First-principles data

## potassium electro-sodalite (K4Al3Si3O12)
r2SCAN results
mean Bader basin volume (K): 25.4 Å³
mean Bader basin volume (Al): 3.5 Å³
mean Bader basin volume (Si): 2.8 Å³
mean Bader basin volume (O): 19.8 Å³

## rhombohedral lithium chromate in No. 148
r2SCAN results
electron mass (in the ab plane): 26 m_e
electron mass (along c): 43 m_e

## LaTiSbO6 in P312
r2SCAN results
electron effective mass: 1.20 m_e

## tetragonal Ba8Bi4Zr3O24 in No. 139
r2SCAN results
energy above hull: 0.0 meV/atom
cohesive energy: 5.42 eV/atom
density: 7.09 g/cm³
formation energy with spin-orbit coupling: -2.535 eV/atom

## tetragonal La2TiIr4Si3 in No. 115
r2SCAN results
shear modulus: 67.5 GPa
Young's modulus: 179 GPa
Poisson ratio: 0.32
density: 10.9 g/cm³
hydrostatic bulk modulus: 169 GPa
universal anisotropy index: 0.08

## C10H6AgNO2 in C2/c
HSE06 results
computed least direct gap: 3.01 eV
computed band gap with spin-orbit coupling: 2.95 eV

## Ca(H2PO2)2 in C2/c
r2SCAN+rVV10 results
hole density of states mass: 3.8 m_e
effective density of valence states at 300 K: 1.9e+20 per cm³
distance to the next valence band: 0.14 eV

## monoclinic RbLiMn2Cl6 in No. 15
r2SCAN+U+rVV10 results
mean Bader charge (Rb): 0.87 e
mean Bader charge (Li): 0.90 e
mean Bader charge (Mn): 1.43 e
mean Bader charge (Cl): -0.77 e

## orthorhombic TiInBi in No. 46
r2SCAN results
field gradient Vzz (Ti): -3.44 ×10²¹ V/m²
field gradient's asymmetry (Ti): 0.27
quadrupole coupling size (Ti): 20.5 MHz
highest NQR line (Ti): 4.37 MHz
field gradient Vzz (In): -29.0 ×10²¹ V/m²
field gradient's asymmetry (In): 0.33

## triclinic Ca3Fe3N5 in No. 2
HSE06 results
computed band gap: 2.14 eV

## trigonal TlEu2S3 in No. 164
r2SCAN+rVV10 results
states at the Fermi level: 1.16 per eV per atom

## orthorhombic CeTh3Bi4 in No. 65
r2SCAN+rVV10 results
nearest neighbours (Th–Bi): 3.23 Å
nearest neighbours (Ce–Bi): 3.24 Å

## K3NaCo2Cl8 in P-3m1
r2SCAN+U+rVV10 results
magnetic moment: 0.00 μB/atom

## tetragonal ScZn2Ga in No. 123
r2SCAN results
elastic constant (C11): 129 GPa
elastic constant (C12): 83.5 GPa
elastic constant (C13): 57.2 GPa
elastic constant (C33): 135 GPa
elastic constant (C44): 67.1 GPa
elastic constant (C66): 72.6 GPa

## monoclinic In3PuS6 in No. 11
r2SCAN results
formation energy: -1.08 eV/atom

## triclinic C13H16F3NO in No. 2
r2SCAN+rVV10 results
elastic constant (C11): 20.4 GPa
elastic constant (C12): 5.2 GPa
elastic constant (C13): 5.6 GPa
elastic constant (C22): 14.5 GPa
elastic constant (C23): 11.6 GPa
elastic constant (C33): 13.1 GPa